First-principles data

Compound; Space group; Case; Theory; Result
Sr7In3O2; Cmmm; +1% uniaxial strain along [100]; r²SCAN; "unit cell dimension a 5.181 Å; lattice constant b 25.40 Å; length of lattice vector c 5.252 Å; calculated density 4.756 g/cm3; average distance from each atom to its closest neighbor 2.788 Å; minimum first-shell distance around In 3.368 Å"
ScAgV2O7; C2; under uniaxial strain of -2.4% in the [100] direction, other dimensions fixed; PBEsol; calculated smallest valence-to-conduction band gap at the same k-point 1.842 eV